Simulation summary

We ran LAK on Hf2ZrC2N [C2/m] (remark: doubtful: it includes the strain energy of another functional's geometry) and found that its mixing enthalpy with respect to C2/m Hf2ZrN3 and C2/m Hf2ZrC3 is -79.12 meV atom⁻¹. When the (0 1 0) face of In3P2As [Imm2] (6.3 Å thick) is calculated with PBEsol, the electron affinity is 4.66 eV. We ran MACE-MPA-0 (machine-learned potential) on Pb2AlTaO6 [Fm-3m] and found that its K_0 is 166 GPa. When the (0 1 0) face of Pt2GeSi [Pmc21] (18.3 Å thick) is calculated with AM05 (remark: doubtful: it includes the strain energy of another functional's geometry), the γ_surf is 1.89 J m-2. We ran r2SCAN on Cs2AgInCl2F4 [I4/mmm] and found that its average electron effective mass is 0.45 m_e. We ran PBE on Zn replacing Cu (Zn_Cu) in NaCuO2 [C2/m] (1/6 substitution) (remark: doubtful) and found that its calculated ε(lowest unoccupied) − ε(highest occupied) is 0.000 eV. When Mg4SnSiO8 [F-43m] is calculated with PBE+D3 (remark: doubtful), the directionally averaged hole effective mass (harmonic mean) is 3.464 m_e. When the (10-10) face of Ge3Sn [P-3m1] (14.4-Å-thick slab passivated with hydrogen) is calculated with MACE-MPA-0 (machine-learned potential), the surface energy γ relative to the bulk crystal and gas-phase H2 is 0.245 J m-2.